Calculated properties

AgTaS₃ (110) (Cmcm), 6.5 Å film by DFT-PBEsol -> E_surf 0.85 J/m²